{"compound": "In3GaSe3S", "system": "sheet", "method": "r2SCAN+D3(BJ)-ATM", "CBM depth below vacuum [eV]": 4.3}
{"compound": "Pb4CdSe2STe2", "space_group": "#8", "method": "DFT (PBEsol)", "remark": "doubtful", "average electron effective mass [mₑ]": 0.18}
{"compound": "USn3", "space_group": "#221", "system": "(111) surface, 10.5 Å film", "method": "DFT (r2SCAN)", "remark": "not the ground state; doubtful: it includes the strain energy of another functional's geometry", "γ_surf [J/m2]": 0.4}
{"compound": "2H-WTe2", "space_group": "P63/mmc", "system": "sheet, 1 layer", "method": "DFT (r2SCAN)", "VBM depth below vacuum [eV]": 4.8}
{"compound": "Zr3Pd5", "space_group": "P4/mmm", "system": "neutral Zr-on-Pd antisite (site 2 of 3), 32-atom cell", "method": "DFT (r2SCAN)", "electronic DOS in a window of about ±0.4 eV centered on the Fermi energy [states/eV per atom]": 0.656}
{"compound": "Sc3Ag4Ge2", "space_group": "#157", "system": "neutral native Ag interstitial (Ag_i), 27-atom cell, from the pure elements", "method": "PET-OMat-S (machine-learned potential)", "formation enthalpy [eV]": 2.4}
{"compound": "beta-ZrSi", "system": "Bi incorporated on the Si sublattice (Bi_Si), 1 in 12", "method": "OFR2", "remark": "doubtful: it includes the strain energy of another functional's geometry", "ΔE_sub [eV]": 2.9}
{"compound": "Fe7Ni", "space_group": "#166", "system": "neutral vacancy on the Fe sublattice (V_Fe) (site 3 of 4), 32-atom cell", "method": "DFT (r2SCAN)", "electronic DOS in a window of about ±0.4 eV centered on the Fermi energy [states/eV per atom]": 0.588, "spin polarisation in the vicinity of the Fermi level [%]": -56.08, "total spin magnetic moment of the cell [Bohr magnetons]": 76.69, "maximum local spin moment [Bohr magnetons]": 2.997}